Si substituting for N near the Si3N4/GaN interfaces on both polar faces, 3.9 Å into the GaN from its (0001) gallium-face interface with Si3N4 (interface 1) | r²SCAN (remark: one site in one model; includes a wider rearrangement of the stack; the same calculation in HSE06 missed its lab check) | +3/+2 trap level above the GaN valence band edge: 1.67 eV | +2/-1 trap level above the GaN valence band edge: 1.75 eV